{"compound": "adsorbate-free W (110) facet", "system": "Si atom (bonded to H, and to 3 W of the surface) of intact adsorbed Si2H6, coverage 0.88 per nm²", "method": "r2SCAN+rVV10", "remark": "partly dissociated, with a bond stretched by over 18%; at best metastable, as a reacted form is lower", "bond length d(Si-H) [Å]": 1.48, "d_min(Si_ads–W_surf) [Å]": 2.47, "longest Si–W bond length to the surface [Å]": 2.59, "vertical distance above the highest heavy atom of the adsorbate-free surface [Å]": 1.9}